| formula | space group | system | method | remark | O 1s XPS chemical shift vs. the equivalent site in the defect-free crystal [eV] | O 1s BE shift referenced to the mean over O sites in the pristine host [eV] |
|---|---|---|---|---|---|---|
| InGaZnO4 | P2/m | F on O's site, Ga and Zn ordered in rows, charge +1, on the O site with 1 Zn at 1.98 Å and 3 In at 2.15 to 2.17 Å, atom: O with 1 Zn at 2.02 Å and 3 In at 2.13 to 2.19 Å, 2.8 Å from the defect | PBEsol ΔSCF on r2SCAN geometries | such values missed their lab check | 0.56 | 0.32 |